{"formula": "a Ga vacancy near the interface of Al2O3 on In0.5Ga0.5As(110)", "case": "9.1 Å into the In0.5Ga0.5As from interface 2, the lower (110) face of In0.5Ga0.5As against Al2O3, at a site bonded to 4 As", "xc": "TASK", "remark": "one site in one model; a metastable level in HSE06; the defect moves or rebonds away from this site; the same calculation in HSE06 missed its lab check", "transition level above valence band of In0.5Ga0.5As (+1/0) [eV]": 0.72, "transition level above valence band of In0.5Ga0.5As (0/-1) [eV]": 0.40}